DFT results

Formula	System	Functional	Remark	ε_vert(-1→-2) − E_VBM(a-InGaZnO4) [eV]	Franck-Condon relaxation energy in charge state -2 after the vertical transition from -1 [eV]	ε_vert(-2→-1) − E_VBM(a-InGaZnO4) [eV]	Franck-Condon relaxation energy in charge state -1 after the vertical transition from -2 [eV]	Mass-weighted atomic displacement on charge capture or emission, ΔQ (-1/-2) [amu^½ Å]
interstitial O near a-SiO2 on a-InGaZnO4, model 2	0.4 Å into the amorphous SiO2 from interface 2, bonded to 2 O at charge +2, bonded to 1 Si + 2 Zn at charge -2	HSE06	one site in one model; includes a wider rearrangement of the stack; the defect moves or rebonds away from this site; not converged with the cell's size; this method missed its lab check; includes rebonding	3.55	1.80	0.50	1.24	6.8